DFT results

Within r2SCAN on r2SCAN+rVV10 geometries, intact adsorbed HF on clean Mo(110) surface (0.89 nm⁻² coverage) (remark: at best metastable, as a reacted form is lower) is found to have a work function after adsorption of 4.63 eV.